Q: What does r2SCAN meta-GGA give for hexagonal TiV₂ZnC₂ (P6̄m2, #187)?
A: The shear modulus is 126 GPa and the Young's modulus is 307 GPa.

Q: What does r2SCAN meta-GGA give for LiMg11Zn4Te16 (I-42m)?
A: The shear modulus is 10 GPa and the Young's modulus is 28 GPa.

Task: estimate the r2SCAN meta-GGA result for monoclinic W₁₆Mo₁₅Ru (Cm, #8).
Answer: shear modulus 138 GPa and Young's modulus 359 GPa

Task: estimate the r2SCAN meta-GGA result for monoclinic Y₄Si₂PO₈Cl (P2₁/m, #11).
Answer: shear modulus 63 GPa and Young's modulus 155 GPa

Q: What does r2SCAN meta-GGA give for Ni3Pt6InSn2Sb6 (P-62m)?
A: The shear modulus is 45 GPa and the Young's modulus is 121 GPa.

Q: What does r2SCAN meta-GGA give for Zr3Ti3BBi2 (P-62m)?
A: The shear modulus is 74 GPa and the Young's modulus is 184 GPa.

Task: estimate the r2SCAN meta-GGA result for monoclinic Sn₃O₄ (P2₁/c, #14).
Answer: shear modulus 29 GPa and Young's modulus 68 GPa

Task: estimate the r2SCAN+U result for triclinic Rb₂V(PO₄)₂ (P1̄, #2).
Answer: shear modulus 22 GPa and Young's modulus 57 GPa

Task: estimate the r2SCAN+rVV10 result for trigonal Ca₂₀PbHgSn₆As₆Se₁₈ (P31m, #157).
Answer: shear modulus 29 GPa and Young's modulus 69 GPa

Q: What does r2SCAN+rVV10 give for Ba4AgPd2O6Br2 (I4/mmm)?
A: The shear modulus is 43 GPa and the Young's modulus is 106 GPa.

Q: What does r2SCAN meta-GGA give for tetragonal Hf₂RuSb₂ (P4̄m2, #115)?
A: The shear modulus is 46 GPa and the Young's modulus is 121 GPa.

Q: What does r2SCAN meta-GGA give for BeGeN2 (I-42d)?
A: The shear modulus is 155 GPa and the Young's modulus is 373 GPa.